When Rb₃Cd₂As₂F₁₃ (C2/m, No. 12) is calculated with r2SCAN, the mean atomic volume is 17 Å3/atom.